DFT results

Crystal  Space group  System  Functional  Remark  Result
ordered Mg0.5Zn0.5Se0.75Te0.25  Cm, no. 8  -  PBEsol  -  directionally averaged hole effective mass (harmonic mean) 0.397 m0
Zr2O  Pnnm, no. 58  -  PBEsol  -  calculated electronic band gap 0.00 eV
Sr6AsN  C2/m  -2% uniaxial strain along [100]  CHGNet 0.3.0 (machine-learned potential)  without LO-TO splitting  top zone-centre optical mode 182 cm^-1
silver phosphate  P-3m1, no. 164  +0.5% uniaxial strain along [11-20]  r²SCAN+D4  -  calculated lowest direct bandgap 1.139 eV
LuPtSi  Pnma, no. 62  on the lattice of HfPtSi  LDA  -  density of states N(E) averaged over approximately EF ± 0.4 eV 0.507 states/eV per atom
ordered Mg0.25Zn0.25Cd0.5Te  Pm, no. 6  -  PBEsol  -  longitudinal acoustic velocity (polycrystalline average) 3.406 km s⁻¹; transverse wave speed cT in a polycrystalline solid 1.668 km s⁻¹; elastic Debye temperature θD 175.0 K
Ca2HgGe  I4/mmm, no. 139  -  LDA  -  highest Gamma-point phonon wavenumber of the calculated cell 223.8 cm^-1
ScGa2N3  Imm2, no. 44  -  PET-OMAD-S (machine-learned potential)  -  ΔEf -0.94 eV/atom
Li2CaBr4  C2/m, no. 12  -  r²SCAN+D3(BJ)-ATM  doubtful  electron band mass 0.86 m0
Hf2V3Ni  R-3m, no. 166  on the lattice of Ta2V3Ni  HSE06  -  frequency of the lowest Γ-point optical mode (negative values denote imaginary frequencies) 124.5 cm^-1
2H-tantalum diselenide  P63/mmc, no. 194  +3.38% shear strain between [1-100] and [0001]  rev-vdW-DF2  -  frequency of the lowest Γ-point optical mode (negative values denote imaginary frequencies) 15.58 cm^-1
NaFeSe2  I-4m2, no. 119  -  HSE06  not the ground state  net magnetization 0.75 μB per atom
Ni3Ag2Bi  P-6m2, no. 187  on the lattice of Ni3In2Bi  PBEsol  without LO-TO splitting  top zone-centre optical mode 221 cm^-1
RuGa2Al6  P-62m, no. 189  -  HSEsol  -  volume per atom 15.7 Å³/atom
ordered AlP0.5As0.5  R-3m, no. 166  +0.8% biaxial strain in the (0001) plane  HSE06  -  volume per atom 17.2 Å³/atom
NbTi5C6  P-3m1, no. 164  +3% uniaxial strain along [0001], other dimensions held  PET-MAD-S 1.6 (machine-learned potential)  without LO-TO splitting  top zone-centre optical mode 684 cm^-1
Cu2CdPbS2Te2  Fmm2, no. 42  at 2 GPa  SG4  -  volume per atom 24.8 Å³/atom
SrCaGa  P4/nmm  -  HSEsol  -  volume per atom 33.4 Å³/atom
ordered Hf0.5Zr0.5N  P-3m1, no. 164  -  HISS  -  calculated electronic band gap 0.00 eV
ordered ScIn0.5Ga0.5O3  P-3m1, no. 164  -  mBJ  -  directionally averaged hole effective mass (harmonic mean) 1.093 m0
YIn2AlN4  Cmmm  -  SevenNet-0 (machine-learned potential)  without LO-TO splitting  top zone-centre optical mode 575 cm^-1
Pt2B  P63/mmc, no. 194  +3.38% shear strain between [0001] and [11-20]  rev-vdW-DF2  -  density of states N(E) averaged over approximately EF ± 0.2 eV 0.593 states/eV per atom; E_strain 0.168 meV per atom; shearing stress 0.261 GPa
AgAuN4Te2  P-1, no. 2  -  HSE06+D3(BJ)  doubtful  electron band mass 0.71 m0
ordered LaTa0.5Nb1.5Ir2  C222, no. 21  -  PET-OMat-S (machine-learned potential)  -  volume per atom 21.5 Å³/atom
Pt7Ni  Fm-3m, no. 225  -  r2SCAN  -  frequency of the lowest Γ-point optical mode (negative values denote imaginary frequencies) 77.64 cm^-1
Ca3SiO  Imma  -  LDA  -  ΔEf -1.72 eV/atom
YMoGe  P4/nmm, no. 129  -  r2SCAN  -  frequency of the lowest Γ-point optical mode (negative values denote imaginary frequencies) 100.4 cm^-1
SrCa4Mg  P4/mmm  -  r2SCAN  -  bulk resistivity at room temperature 15.4 uOhm cm
Cu2ZnIn2Se3S2  Cm, no. 8  -  PET-OMAD-S (machine-learned potential)  -  ΔEf -0.49 eV/atom
B6P2AsSb3  P3m1, no. 156  -2.4% biaxial strain in the (10-10) plane  optPBE-vdW  -  calculated electronic band gap 0.00 eV
BaSrHf3Se8  Cm, no. 8  -  r²SCAN+D3(BJ)  doubtful  electron band mass 0.60 m0
ordered Ga2GeTe0.5Se0.5  I-4, no. 82  -  HSE06  -  highest Gamma-point phonon wavenumber of the calculated cell 294.9 cm^-1; Ga2GeTe–Ga2GeSe mixing energy (I-42d endmembers as reference) 8.660 meV per atom